{"formula": "HNdO2", "sg": "P21", "xc": "r²SCAN+rVV10", "average volume per atom [Å³ per atom]": 12.4}
{"formula": "Al2Se3", "sg": "P31", "xc": "HSEsol", "E_f [eV atom⁻¹]": -0.98, "observed": "Al2Se3 (hexagonal): formation enthalpy -567 kJ/mol (298.15 K)"}
{"formula": "Sr2CrRuO6", "sg": "Fm-3m", "case": "transition: Curie", "xc": "r²SCAN linear response", "paramagnetic Curie temperature θ_p from linear-response theory [K]": -901, "linear-response magnon bandwidth W [meV]": 173}
{"formula": "CsMn2S6Sn", "sg": "Cmcm", "xc": "PBE", "highest magnetic moment on any atom [μB]": 2.52, "magnetic polarization J [T]": 0.21, "energetic preference for ferromagnetism over the lowest-lying alternative ordering [meV per magnetic atom]": 0.0}
{"formula": "Co2CsO4", "sg": "I-4", "xc": "r²SCAN+U", "calculated band gap [eV]": 1.14}
{"formula": "Tl2Lu3AsTe4", "sg": "R-3m", "xc": "HSE06", "calculated band gap [eV]": 0.11}
{"formula": "Cs4S", "sg": "Pm-3m", "xc": "PBE", "average volume per atom [Å³ per atom]": 72.0}
{"formula": "CuAu-I AlAs2Ga", "xc": "r²SCAN", "crystallographic density D_x [g/cm3]": 4.48, "formation energy ΔE_cp relative to the most competing phases [meV/atom]": 4, "crystal binding energy relative to isolated atoms [eV atom⁻¹]": 3.58}
{"formula": "AsLiMn2O6", "sg": "R3", "xc": "r²SCAN+U", "crystallographic density D_x [g/cm3]": 4.76, "formation energy ΔE_cp relative to the most competing phases [meV/atom]": 20}
{"formula": "MgO6PtTe", "sg": "P312", "xc": "r²SCAN+rVV10", "magnetic moment per atom [μ_B/atom]": 0.00}
{"formula": "AsKMg", "sg": "P4/nmm", "xc": "HSE06", "calculated E_g^dir [eV]": 1.96, "crystallographic density D_x [g/cm3]": 2.85, "formation energy ΔE_cp relative to the most competing phases [meV/atom]": -120}
{"formula": "KTaTe4Tl2", "sg": "I-42m", "xc": "HSE06", "calculated band gap [eV]": 2.13}
{"formula": "Bi2Mg2OSr2", "sg": "I4/mmm", "case": "NSP calculation", "xc": "r²SCAN+rVV10", "E_f [eV atom⁻¹]": -1.42}
{"formula": "As12CeFe4", "sg": "Im-3", "case": "NSP calculation", "xc": "r²SCAN", "average volume per atom [Å³ per atom]": 16.6}
{"formula": "MgMn2N2", "sg": "P42/nmc", "xc": "r²SCAN", "crystallographic density D_x [g/cm3]": 4.42, "formation energy ΔE_cp relative to the most competing phases [meV/atom]": 130, "crystal binding energy relative to isolated atoms [eV atom⁻¹]": 4.12}
{"formula": "BaCa5O6", "sg": "C2/m", "xc": "HSE06", "magnetic moment per atom [μ_B/atom]": 0.00}